Computed values

A15 IrMo$_{3}$, (100) facet
functional: DFT-r2SCAN
surface energy γ: 3.00 J m⁻²

Li$_{3}$O$_{4}$Sb (space group #13), (010) facet
functional: DFT-r2SCAN
surface energy γ: 0.99 J m⁻²

BaCsO$_{4}$P (space group #11), (10$\bar{2}$) facet
functional: DFT-r2SCAN
surface energy γ: 0.28 J m⁻²

GeNiO$_{2}$ (space group #4), (10$\bar{1}$) facet
functional: r2SCAN+U
surface energy γ: 0.59 J m⁻²

Ga$_{8}$PSb$_{7}$ (space group #216), (100) facet
functional: DFT-r2SCAN
surface energy γ: 0.78 J m⁻²

ScRuSi (space group Pnma), (102) surface
functional: DFT-r2SCAN
surface energy γ: 1.79 J m⁻²

Al$_{3}$Mn$_{2}$ (space group #213), (100) facet
functional: DFT-r2SCAN
surface energy γ: 1.53 J m⁻²

Sr-åkermanite (Sr2MgSi2O7) (space group P-421m), (102) surface
functional: DFT-r2SCAN
remark: perhaps lowered by a distortion
surface energy γ: 1.15 J m⁻²

BaThN2 (space group P63/mmc), (10-11) surface
functional: DFT-r2SCAN
surface energy γ: 0.91 J m⁻²

Ru$_{5}$Si$_{4}$W (space group #123), (110) facet
functional: DFT-r2SCAN
surface energy γ: 2.12 J m⁻²

CaGaGeH (space group P3m1), (11-20) surface
functional: DFT-r2SCAN
surface energy γ: 0.88 J m⁻²

SrZrF6 (space group Cmme), (111) surface
functional: DFT-r2SCAN
surface energy γ: 0.56 J m⁻²

AuOsSc$_{2}$ (space group #225), (111) facet
functional: DFT-r2SCAN
surface energy γ: 1.62 J m⁻²

Y3Ni2Ga7 (space group Cmmm), (010) surface, no spin
functional: DFT-r2SCAN
surface energy γ: 0.98 J m⁻²

Ba2GaSbS5 (space group Pnma), (210) surface
functional: r2SCAN+rVV10
surface energy γ: 0.44 J m⁻²

Rb$_{2}$Te (space group #194), (10$\bar{1}$0) facet
functional: DFT-r2SCAN
surface energy γ: 0.21 J m⁻²

O$_{7}$P$_{4}$Se (space group #2), (110) facet
functional: r2SCAN+D4
surface energy γ: 0.14 J m⁻²

CaSnSr (space group #62), (001) facet
functional: DFT-r2SCAN
surface energy γ: 0.67 J m⁻²

Ti2NbAl (space group Cmcm), (021) surface
functional: DFT-r2SCAN
surface energy γ: 2.32 J m⁻²

Fe$_{3}$MnZr$_{2}$ (space group #194), (10$\bar{1}$0) facet
functional: DFT-r2SCAN
surface energy γ: 2.26 J m⁻²

C$_{3}$Tc$_{2}$Th$_{2}$ (space group #12), (001) facet
functional: DFT-r2SCAN
surface energy γ: 1.60 J m⁻²

NbNiGe (space group Pnma), (013) surface, no spin
functional: DFT-r2SCAN
surface energy γ: 2.19 J m⁻²

Ge$_{7}$Ni$_{4}$Ti$_{4}$ (space group #139), (321) facet, nonmagnetic calculation
functional: DFT-PBEsol
surface energy γ: 1.72 J m⁻²

Ca2MnF6 (space group P42/mnm), (111) surface
functional: r2SCAN+U
surface energy γ: 0.63 J m⁻²